Computed values

- low-density amorphous InGaZnO$_{4}$ (4.75 g/cm³), Zn atom (bonded to 4 O; 3.97 Å from the defect) at interstitial H (charge -1; as a hydroxyl; nearest metals Ga at 2.5 Å, Zn at 2.5 Å, Ga at 2.9 Å, Zn at 2.9 Å and Zn at 3.2 Å): HSE06 on r²SCAN geometries (remark: such values missed their lab check; a learned potential made the glass; metals trap two of the electrons, and in HSE06 such forms are almost never as stable as charge +1; includes a lasting rearrangement of the glass) nuclear quadrupole coupling constant C_Q of ⁶⁷Zn 23.9 MHz
- α-quartz silicon(IV) oxide (P3$_{2}$21), substitutional Cu impurity at the Si site (CuSi), charge-state-specific ground-state geometry: HSE06 hybrid DFT (remark: the supercell may bias an open shell's anisotropy; not checked against measurements) ΔE$_{f}$ (q = -2, E$_{F}$ = E$_{VBM}$) at a hydrostatic volume change ΔV/V$_{0}$ = -1.5% 38 meV, ΔE$_{f}$ (q = -2, E$_{F}$ = E$_{VBM}$) at a hydrostatic volume change ΔV/V$_{0}$ = +1.5% -40 meV, formation enthalpy change of the defect in charge state -2 with -2% equibiaxial strain in the (001) plane, Fermi energy at the valence-band edge 112 meV, formation enthalpy change of the defect in charge state -2 with +2% equibiaxial strain in the (001) plane, Fermi energy at the valence-band edge -138 meV, formation energy at -1% strain under [100] uniaxial stress relative to the unstrained crystal, charge state -2, energetically most favourable orientation, Fermi level at the valence band maximum 7 meV, formation energy at +1% strain under [100] uniaxial stress relative to the unstrained crystal, charge state -2, energetically most favourable orientation, Fermi level at the valence band maximum -66 meV